Simulation summary

r²SCAN with HSE06 band edges run on BaCa2Si3O9 in P-1, vacant calcium site (Vac_Ca), Wyckoff site 2i, x = 0.27, y = 0.22, z = 0.49 (remark: further charges may be stable) finished: unpaired-electron count n_unp at a net charge of 0 = 0.00, unpaired-electron count n_unp at a net charge of -1 = 1, unpaired-electron count n_unp at a net charge of -2 = 0.00
r²SCAN+rVV10 with HSE06 band edges run on GaTeCl in Pnnm, Si on Ga's site finished: unpaired-electron count n_unp at a net charge of +1 = 0.00, unpaired-electron count n_unp at a net charge of 0 = 1, unpaired-electron count n_unp at a net charge of -1 = 0.00